Cr2Cu2SbS6 (space group C2/m, No. 12), moments aligned ↑↑↓ by PBEsol → mean distance to the nearest neighbour 2.232 Å
Ba3Ni2O5 (space group Cmmm, No. 65), lattice parameters set to Sr3Ni2O5 values by r2SCAN → mean distance to the nearest neighbour 2.083 Å, mean distance from the Ba site to its first shell of neighbours 2.577 Å
γ-SeO2 (space group Pmc21), +3.6% shear strain between [001] and [100] by r²SCAN+D3(BJ) → mean distance to the nearest neighbour 1.691 Å, shortest distance from O to its first shell of neighbours 1.632 Å, longest distance from O to its first shell of neighbours 1.816 Å
La4RhAg3 (space group Pmm2, No. 25), -2.25% biaxial strain in (100), no Poisson relaxation by r2SCAN → mean distance to the nearest neighbour 2.910 Å, shortest distance from La to its first shell of neighbours 2.585 Å, longest distance from La to its first shell of neighbours 3.300 Å
Au3Sn (space group I4/mmm, No. 139) by r2SCAN → mean distance to the nearest neighbour 2.970 Å, lattice constant a 4.338 Å, lattice constant c 8.116 Å, mean distance from the Sn site to its 8 nearest neighbours 2.970 Å
Sn5Ge3O8 (space group P4mm, No. 99), +1.5% biaxial strain in (001), no Poisson relaxation by r²SCAN+rVV10 → mean distance to the nearest neighbour 2.160 Å, shortest distance from Sn to its first shell of neighbours 2.212 Å, longest distance from Sn to its first shell of neighbours 2.218 Å
Ti6SnBi2 (space group P-62m), on the lattice of Zr6SnBi2 by r2SCAN → mean distance to the nearest neighbour 2.879 Å, mean distance from the Ti site to its first shell of neighbours 3.171 Å
Cu4Rh2NiAl7 (space group C2/m), on the lattice of Ru4Rh2NiAl7 by r2SCAN → mean distance to the nearest neighbour 2.535 Å, mean distance from the Cu site to its first shell of neighbours 2.679 Å
NbMo3CN3 (space group P3m1), +2.4% biaxial strain in the (0001) plane, other dimensions held by r2SCAN → mean distance to the nearest neighbour 2.194 Å, shortest distance from Nb to its first shell of neighbours 2.270 Å, longest distance from Nb to its first shell of neighbours 2.276 Å
W4Ni (space group I4/m, No. 87), lattice parameters set to Fe4Ni values by PBEsol → mean distance to the nearest neighbour 2.399 Å, mean distance from the W site to its 8 nearest neighbours 2.444 Å
Ni2Cu5 (space group C2/c, No. 15), lattice parameters set to Pd2Cu5 values by r2SCAN → mean distance to the nearest neighbour 2.567 Å, mean distance from the Ni site to its 12 nearest neighbours 2.603 Å
Co4Pd3Ni3 (space group P3m1), +2% uniaxial strain along [11-20], other dimensions held by PBEsol → mean distance to the nearest neighbour 2.478 Å, shortest distance from Co to its first shell of neighbours 2.409 Å, longest distance from Co to its first shell of neighbours 2.633 Å